At the revPBE level, Pb2SiGe3 (Cm) shows a density of states within about 0.2 eV of the Fermi energy of 0.103 states/eV per atom.

At the PBE level, YCo2Si2 (I4/mmm) shows a density of states within about 0.2 eV of the Fermi energy of 0.541 states/eV per atom.

According to PBEsol, monoclinic Fe2NiCu (Cm) has a density of states within about 0.2 eV of the Fermi energy of 0.739 states/eV per atom, a ⟨vF⟩ of 3.324 10⁵ m/s, a spin polarization near the Fermi level of -52.13 % and a maximum local spin moment of 2.503 Bohr magnetons.

At the r2SCAN level, tetragonal ZrNbCN (P4/mmm) shows a density of states within about 0.2 eV of the Fermi energy of 0.356 states/eV per atom and a ⟨vF⟩ of 8.064 10⁵ m/s.

According to TPSS, ZrSeTe (P63mc) (remark: doubtful) has a density of states within about 0.2 eV of the Fermi energy of 0.200 states/eV per atom.

At the r2SCAN level, hexagonal close-packed osmium shows a density of states within about 0.2 eV of the Fermi energy of 0.578 states/eV per atom and a ⟨vF⟩ of 8.158 10⁵ m/s.

According to rev-vdW-DF2, trigonal VSnPtSe6 (P3m1) (+1.5% [11-20] uniaxial strain) has a density of states within about 0.2 eV of the Fermi energy of 0.372 states/eV per atom, a spin polarization near the Fermi level of 69.88 %, a maximum local spin moment of 1.439 Bohr magnetons, an energy difference ΔE with respect to the unstrained lattice of 1.151 meV atom⁻¹ and a uniaxial stress σ (positive in tension) of 1.129 GPa.

At the LDA level, orthorhombic Al3B5C (Amm2) shows a density of states within about 0.2 eV of the Fermi energy of 0.171 states/eV per atom.